Computed values

When thermal ALD of TiN on N/Ti-terminated TiN(100) from TiF4, then NH3, then H2 (doses: 10 Pa for 2 s then 100 Pa for 10 s then 100 Pa for 10 s, with 5 s purges) is calculated with a mean-field microkinetic model on rev-vdW-DF2 (worse than guessing on published processes) (remark: this model missed its lab check; the model lacks some of a nitride's states, so a lack of growth may be false; no growth of TiN; that may be false, as this functional puts deposition too far uphill), the net areal density of N atoms added per cycle at 100 °C is 0.00 atoms/nm², the net areal density of Ti atoms added per cycle at 100 °C is 0.00 atoms/nm², the net areal density of N atoms added per cycle at 200 °C is 0.00 atoms/nm², the net areal density of Ti atoms added per cycle at 200 °C is 0.00 atoms/nm², the net areal density of N atoms added per cycle at 300 °C is 0.00 atoms/nm² and the net areal density of Ti atoms added per cycle at 300 °C is 0.00 atoms/nm².